First-principles data

| Formula | Symmetry | Case | Functional | Work function [eV] |
|---|---|---|---|---|
| β-RuP4 | P-1 | (11-2) surface | r²SCAN | 5.13 |
| cubic CoNi | Pm-3m | (211) facet | r²SCAN | 4.62 |
| monoclinic Ta5Nb4Ni28 | C2/m | (20-3) facet, without spin polarization | r²SCAN | 4.33 |
| tetragonal Mn3Co4Ge | I4/mmm | (100) facet | r²SCAN | 4.45 |
| tetragonal DyNiSb2 | P4/nmm | (201) facet, without spin polarization | r²SCAN | 4.47 |
| In3SbSe2 | I4/mmm | (211) surface | r²SCAN+rVV10 | 4.40 |
| tetragonal NbWGeSi3 | P4mm | (110) facet | r²SCAN | 4.17 |
| orthorhombic WTe5 | Cmcm | (043) facet | r²SCAN+rVV10 | 4.47 |
| hexagonal Ac5Pb3Ge | P6_3/mcm | (11-20) facet | r²SCAN | 3.37 |
| tetragonal Co2NiPt | P4_2/mmc | (113) facet | r²SCAN | 4.82 |
| hexagonal Sc4ZrP5 | P6_3/mmc | (10-10) facet | r²SCAN | 3.98 |
| WTc | P42/mmc | (221) surface | r²SCAN | 4.43 |
| monoclinic KNbS2 | P2_1/m | (10-1) facet | r²SCAN | 2.92 |
| Ta4NbRe3 | P4/mmm | (104) surface | GGA-PBEsol | 4.76 |
| tetragonal K2Ag | I4/mcm | (111) facet | r²SCAN | 2.21 |
| KAg3Au2 | P6/mmm | (21-31) surface | r²SCAN | 3.66 |
| Ni4BeSi | C2/m | (101) surface, no spin | r²SCAN | 5.10 |
| orthorhombic Mg8GeSb | Pmmm | (001) facet | r²SCAN+rVV10 | 4.54 |
| InBi2 | P-3m1 | (02-21) surface | r²SCAN+rVV10 | 4.05 |
| CaCu4Cd2 | I4/mmm | (101) surface | r²SCAN | 3.31 |
| monoclinic MoTc4Si3 | C2/m | (010) facet | r²SCAN | 4.57 |
| SbTe2 | P-3m1 | (0001) surface | r²SCAN+rVV10 | 5.20 |
| hexagonal YZr2B6 | P6/mmm | (20-21) facet | r²SCAN | 3.33 |
| Ti2Nb6B | Cmcm | (131) surface | GGA-PBEsol | 4.39 |
| hexagonal Y2Re3Ru | P6_3/mmc | (10-10) facet | r²SCAN | 2.97 |
| orthorhombic Ir2InP | Pmmn | (102) facet | r²SCAN | 4.76 |
| orthorhombic Au2Be | Pnnm | (101) facet | r²SCAN | 4.92 |
| triclinic K2GeH2 | P-1 | (011) facet | r²SCAN | 2.00 |
| trigonal Ni2Be2P | P-3m1 | (01-11) facet, without spin polarization | r²SCAN | 5.09 |
| tetragonal LaOsGe3 | I4mm | (100) facet | r²SCAN+rVV10 | 4.21 |
| orthorhombic TaW2B | Cmcm | (010) facet | r²SCAN | 4.54 |
| orthorhombic Co5B16 | Pmma | (011) facet, without spin polarization | r²SCAN | 5.23 |